DFT results

Task: estimate the r2SCAN+rVV10 result for GaCl3 adsorbed on a full inhibitor layer of (dimethylamino)trimethylsilane (bound by SiMe3(NMe2) + H* → SiC3H9* + C2H7N; 2.7 per nm²), less one molecule per cell, on a-Al2O3 (7.2 OH/nm²) (1.11 nm² of surface per supercell) (remark: one patch of a glass that a learned potential made; the slab has a lower form).
Answer: shortest distance from the molecule's Cl to the surface's H 2.18 Å, shortest distance from the molecule's Ga to the surface's O 1.91 Å, height of the precursor's Ga above the undisturbed layer's top heavy atom -1.7 Å and net Bader charge of the adsorbed molecule -0.10 e

Task: estimate the PBEsol result for a random distribution of Cl on the N sublattice of cubic titanium mononitride (TiN) (Fm-3m) (5.8 defects per 100 lattice sites, i.e. 12% of the N sublattice).
Answer: root-mean-square displacement of the atoms from their lattice sites 0.17 Å and largest principal strain against the perfect crystal at equal volume (in any cell, uncertain by up to 2 points) 0.7 %

Task: estimate the RPBE on rescaled r2SCAN geometries result for an unsupported nanowire of diameter 1.97 nm with its axis along [110], made of cubic nickel disilicide (NiSi2) (Fm-3m) (periodic Ni30Si59 cell of 89 atoms, current parallel to the wire, at 300 K) (remark: not checked against measurements; the k-mesh may miscount a channel).
Answer: ballistic conductance (Fermi level shifted by -0.2 eV) 19.2 G₀, ballistic conductance (Fermi level shifted by -0.1 eV) 18.9 G₀, ballistic conductance (Fermi level shifted by +0.1 eV) 20.2 G₀ and ballistic conductance (Fermi level shifted by +0.2 eV) 21.8 G₀

Q: What does PBE0-D3(BJ)//ωB97X-D3(BJ) give for the gas-phase reaction e + Ni(CO) → CO⁺ + Ni + 2e (remark: not checked against measurements; the double hybrid and the other functionals disagree)?
A: The thermochemical threshold energy at 0 K is 15.37 eV.

Q: What does r2SCAN give for a Zn atom (bonded to 4 O; 3.76 Å from the defect) at an O vacancy holding one H (charge +1; as H on metal; the missing O was bonded to 2 In and 1 Zn; nearest metals In at 2.0 Å, Zn at 2.1 Å, In at 2.2 Å, In at 3.1 Å and Zn at 3.7 Å) in amorphous indium-zinc oxide (1:1 In:Zn) (remark: such values missed their lab check; a learned potential made the glass; the sign means little, as η is near 1)?
A: The quadrupole coupling C_Q of ⁶⁷Zn is 8.9 MHz and the field-gradient asymmetry η is 0.93.

Task: estimate the a mean-field microkinetic model on r2SCAN+rVV10//rev-vdW-DF2 (worse than guessing on published processes) result for the Ir(MeCp)(cod)/purge/(CH3)3CNH2/purge thermal ALD cycle for Ir growth on Ir(111) (doses: 10 Pa for 2 s then 100 Pa for 10 s, with 5 s purges, cod: 1,5-cyclooctadiene) (remark: this model missed its lab check; the model has no sink for the precursor's carbon, so any that stays limits growth; no growth of Ir, with solid C favoured; that may be false, as this functional puts deposition too far uphill).
Answer: net Ir growth per cycle (100 °C) 0.00 atoms/nm², net Ir growth per cycle (200 °C) 0.00 atoms/nm², net Ir growth per cycle (300 °C) 0.00 atoms/nm² and net Ir growth per cycle (400 °C) 0.00 atoms/nm²

Q: What does r2SCAN+rVV10 give for an Al atom (bonded to O and 2 C, and to O of the surface) of intact adsorbed AlMe2(OiPr) on SiO2(101) (α-cristobalite, single SiOH: 4.9 nm⁻²) (adsorbed at an areal density of 0.61/nm²)?
A: The bond length Al-O is 1.79 Å, the shortest bond length Al-C is 1.95 Å, the longest bond length Al-C is 1.96 Å, the bond length Al-O (to the surface) is 1.97 Å and the height above the adsorbate-free surface's top heavy atom is 1.6 Å.

Q: What does transition-state theory on optB88-vdW//r2SCAN+rVV10 give for the reaction AlEt3 → C6H14Al* + H* (by C-H scission; AlEt3 = triethylaluminium) at a full inhibitor layer of butanethiol (bound by BuSH → C4H9S* + ½ H2; 5.9 per nm²) on bare Mo(110) (1.54 nm² cell, gas at 10 Pa) (remark: not checked against measurements; a structure isn't fully relaxed; from a constrained structure, not a true saddle; the inhibitors move aside, over an unknown barrier; with estimated vibrations)?
A: The Arrhenius activation energy of the reaction from the adsorbed state (250 °C) is 3.18 eV, the log10 of the rate constant of the reaction from the adsorbed state in s⁻¹ (250 °C) is -20.0 and the log10 of the reaction probability per collision (250 °C) is -31.7.

Q: What does optB88-vdW//r2SCAN+rVV10 give for the reaction C5H13O3Si* + H2 → C5H14O3Si + H* at a full inhibitor layer of trimethoxy(propyl)silane (bound by Si(nPr)(OMe)3 + H* → SiC5H13O2* + CH4O; 2.5 per nm²) on a-HfO2 (6.7 OH/nm²) (1.19 nm² of surface per supercell) (remark: r2SCAN+rVV10 missed its lab check on layers' densities and losses; a higher saddle may lie on the way; an approximate top, which may be no true saddle; an unconfirmed saddle; one patch of a glass that a learned potential made; the reference surface relaxed to a lower form; the saddle may be that of another motion)?
A: The activation barrier (from the adsorbed state) is 1.71 eV and the transition-state energy (relative to the separated reactants) is 1.64 eV.

Task: estimate the HSE06 (relaxed in HSE06) + transition-state theory with r2SCAN prefactors result for one H substituting for O in amorphous InGaZnO4 (averaged over sites) (remark: a learned potential made the glass; not checked against measurements; in r2SCAN it would probably ionise first at some sites).
Answer: log10 of the lowest-barrier hop's rate per second (charge +1, H moves among the metals, at 100 °C) -12.0, log10 of the lowest-barrier hop's rate per second (charge +1, H moves among the metals, at 250 °C) -4.8 and log10 of the lowest-barrier hop's rate per second (charge +1, H moves among the metals, at 400 °C) -0.7

Task: estimate the r2SCAN+SOC + a Boltzmann size-effect model result for cubic Ag2 Al1 Li1 (Fm-3m) (orientation-averaged, single crystal, diffuse surface scattering (p = 0)) (remark: not checked against measurements; its bulk resistivity comes from a calculation that missed its lab check).
Answer: thin-film resistivity at 295 K (5 nm thick) 12.7 μΩ cm, thin-film resistivity at 295 K (10 nm thick) 8.96 μΩ cm, thin-film resistivity at 295 K (20 nm thick) 6.90 μΩ cm and thin-film resistivity at 295 K (50 nm thick) 5.59 μΩ cm

Q: What does r2SCAN give for the 18 Ga atoms in amorphous In-Ga-Zn oxide (In:Ga:Zn = 1:1:2) (defect-free, quenched sample 1) (remark: such values missed their lab check; a learned potential made the glass)?
A: The mean size of the quadrupole coupling C_Q of ⁷¹Ga (over all) is 16.6 MHz, the mean size of the quadrupole coupling C_Q of ⁷¹Ga (over the 15 bonded to 4 O) is 16.3 MHz and the mean size of the quadrupole coupling C_Q of ⁷¹Ga (over the 3 bonded to 5 O) is 17.6 MHz.

Q: What does scalar-relativistic Hartree-Fock give for a pair of neutral Ca atoms in vacuum (lowest-energy electronic solution found, head-on encounter, energy as ECM) (remark: not checked against measurements)?
A: The distance of closest approach (at 1 eV) is 2.960 Å, the distance of closest approach (at 3 eV) is 2.418 Å, the distance of closest approach (at 10 eV) is 1.796 Å, the distance of closest approach (at 30 eV) is 1.384 Å, the distance of closest approach (at 100 eV) is 0.996 Å and the distance of closest approach (at 300 eV) is 0.730 Å.

Q: What does RPBE on PBEsol geometries give for interstitial B at the 60° dislocation with Burgers vector b = 1/2⟨110⟩ in cubic aluminium (Al) (Fm-3m) (Burgers vector b = 1/2⟨110⟩, ξ = ⟨110⟩, glide on (111), linear defect density of 1 per 8.5 Å) (remark: the same calculation in r2SCAN missed its lab check)?
A: The binding energy to the dislocation (positive if they attract) is 0.49 eV.

Q: What does r2SCAN on r2SCAN+rVV10 geometries give for a C atom (bonded to 2 H, O and C; one of 4 alike) of intact adsorbed Si(OEt)4 on O(2×2)/Ru(0001) surface with hcp-site O at 1/4 ML coverage (adsorbed at an areal density of 0.99/nm²)?
A: The Bader charge of C (ground state) is 0.40 e and the range of the initial-state C 1s shifts over the like atoms (highest less lowest) is 0.31 eV.

Task: estimate the r2SCAN ΔSCF result for a Zn atom (with a share of the trapped electrons; neighbours O at 1.96 and 1.97 Å; nearest metal Zn at 2.42 Å; 1.66 Å from the defect) at an O vacancy holding one H (charge -1; as H on metal; the missing O was bonded to 4 Zn; nearest metals Zn at 1.5 Å, Zn at 1.7 Å, In at 2.1 Å, Zn at 2.7 Å and Zn at 3.3 Å) in a-InGaZnO (In:Ga:Zn = 1:1:4) (remark: not checked against measurements; a learned potential made the glass; it may ionize in a larger cell; metals trap two of the electrons, and in HSE06 such forms are almost never as stable as charge +1; without the cell's charged background, about 0.2 eV higher per unit of positive charge).
Answer: core-level Zn 2p binding-energy shift (relative to its element's mean in the defect-free film) -0.18 eV